Computed values

| Crystal | Space group | Case | Method | Remark | Result |
|---|---|---|---|---|---|
| dissociation of adsorbed SiFI₃ into adsorbed SiFI₂ and an adsorbed I atom on Si-terminated IrSi(011) (axes b < a < c) | - | - | r2SCAN+rVV10//rev-vdW-DF2 | not checked against measurements | reaction energy for separately adsorbed reactants and products -2.16 eV |
| CH₂CN adsorbate on NiSi₂(111), Si-terminated | - | - | r2SCAN+rVV10//rev-vdW-DF2 | the same calculation in rev-vdW-DF2 missed its lab check | E_form (ref. CH₄(g), NH₃(g), H₂(g)) 3.31 eV |
| CH₄ adsorbed on the clean Ru(0001) surface | - | coverage 0.99 per nm², intact | r2SCAN+rVV10 | - | Q_Bader(adsorbate), net -0.01 e; adsorption-induced work function change -0.31 eV |
| bare GaN(10-10) | - | C atom (in C5H7O2; bonded to H and 2 C) of reacted acetylacetone (enol) (split into C5H7O2 (on Ga) and H (on N)), coverage 1.01 per nm² | HSE06 ΔSCF on r2SCAN+rVV10 geometries | not checked against measurements; other products may be lower | C 1s core-level shift (CLS) referenced to the C with H and 2 C as bonded neighbors in an isolated Hacac molecule -0.94 eV |
| Hf-Pd-In compound Hf₂Pd₂In | No. 127 | - | RPBE | the lattice has imaginary phonons at 295 K in one or more functionals | a-axis lattice constant 7.6183 Å; lattice parameter c 3.4161 Å |
| diamond-cubic Ge | Fd-3m | B on Ge's site, charge -1, no free-carrier scattering, 1e20 defects/cm³ | PBEsol (partly with r2SCAN force constants) + T-matrix and Boltzmann transport | the same calculation in r2SCAN missed its lab check on dopants that give free carriers; from a small supercell, whose images affect the defect strongly; the host's gap nearly or wholly closes in this functional | reduction in lattice thermal conductivity at room temperature 19 %; increase in thermal resistivity at room temperature 4.8 m K/kW |
| clean (1̄11) surface of monoclinic HfO₂ | - | one impact of a neutral 25 eV Ar atom, incident along the normal, aimed at a point 0.1 Å from the highest atom, which is O, on a line that passes 0.10 Å from O at the top and 1.82 Å from Hf 0.9 Å below the top, slab at 0 K, depths below the host's highest atom, negative above it | r2SCAN molecular dynamics | one trajectory, not a mean | ΔE_pot at 77.5 fs 15.16 eV; ΔE_pot at 117.6 fs 14.82 eV; ΔE_pot at 158.2 fs 13.46 eV; ΔE_pot at 197.2 fs 13.63 eV; ΔE_pot at 236.2 fs 9.75 eV; ΔE_pot at 278.2 fs 11.57 eV |
| a-InGaZnO₄ at a low density of 5.53 g/cm³ | - | H atom (of a hydroxyl; nearest O at 0.970 and 2.24 Å; its O has In at 2.19 Å (which has 5 O), In at 2.30 Å (6 O)) at interstitial H (charge -1; as a hydroxyl; nearest metals In at 2.5 Å, In at 2.7 Å, Ga at 2.9 Å, In at 3.0 Å and Ga at 3.0 Å) | r²SCAN | such values missed their lab check, which had only other elements; a learned potential made the glass; it may ionize in a larger cell; metals trap two of the electrons, and in HSE06 such forms are almost never as stable as charge +1 | ²H QCC (C_Q) 0.291 MHz; ηQ 0.07 |
| Al | Fm-3m | Al migration by the vacancy mechanism, path: a nearest-neighbour hop | r²SCAN | - | E_mig 0.78 eV |
| the gas-phase dissociative ionization e⁻ + PtI3 → PtI2 + I⁺ + 2 e⁻ | - | - | CCSD(T)//ωB97X-D3(BJ) | not checked against measurements; includes a large, rough spin-orbit shift | reaction threshold energy from thermochemistry at 0 K 11.55 eV |
| interstitial O near the interface of amorphous Al2O3 on amorphous InGaZn4O7 | - | 7.0 Å into the amorphous InGaZn4O7 from interface 2, bonded to 1 In + 3 Zn at charge +2, bonded to 1 Ga + 2 In + 1 Zn at charge -2 | HSE | one site in one model; a metastable level; the glass itself may hold the carrier; the defect moves or rebonds away from this site; not converged with the cell's size; this method missed its lab check | defect level (-1/-2) above EV of a-InGaZn₄O₇ 0.91 eV; energy from the -1/-2 transition level up to the amorphous InGaZn₄O₇ CBM 1.56 eV; defect level (-1/-2) above EV of a-Al₂O₃ 1.21 eV; energy from the -1/-2 transition level up to the amorphous Al₂O₃ CBM 4.23 eV |
| P42/nmc ZrO₂ containing 6.25 cation% Sc, compensating O vacancies on 1.56% and further uncompensated O vacancies on 1.56% of the O sites | - | stress-free, one quasi-random Zr30Sc2O62 cell | r²SCAN | not checked against measurements | minimum pseudocubic lattice parameter 5.087 Å; median of the three pseudocubic lattice parameters 5.087 Å; largest pseudocubic lattice parameter 5.199 Å |
| amorphous In-Zn mixed oxide with a molar In-to-Zn ratio of 1:3 | - | Zn atom (bonded to 4 O at 1.90 to 2.04 Å) (the higher in coupling of 2 such), defect-free, quenched sample 2 | r²SCAN | such values missed their lab check; a learned potential made the glass | electric quadrupole interaction constant C_Q(⁶⁷Zn) 18.4 MHz; ηQ 0.83 |
| initially bare (101̄0)-oriented AlN after a surface uptake of 9.7 × 10¹⁴ HF/cm² | - | removal of one surface atom as NH3(g), 0.93 nm² cell | HSE06//r2SCAN+rVV10 | not checked against measurements; a rebuilt layer, which a real surface needn't reach; an upper bound | removal energy at the easiest site found, with any ligands taken from the surface 1.37 eV |
| Al(CH3) adsorbed on Al-terminated γ-TiAl(110) | - | - | RPBE//rev-vdW-DF2 | the same calculation in rev-vdW-DF2 missed its lab check | formation energy E_f with respect to solid aluminum and gaseous CH₄ and H₂ -0.04 eV |
| amorphous silicon oxycarbide with 9% C and no H (modelled as Si42C10O64) | - | reaction Si-O + NH3 → Si-NH2 + H-O of one molecule with one Si-O bond, at one 1.68 Å bond picked for a low transition state and for a low product, with the attacked Si bonded to 3 O and 1 C, and the leaving O to 2 Si at an angle of 125° to the bond | rev-vdW-DF2 on r2SCAN+rVV10 geometries | the same calculation in r2SCAN+rVV10 missed its lab check on reaction energies; the glass is a bond-switching model | ΔrE relative to the infinitely separated molecule and glass, negative if exoergic -0.77 eV |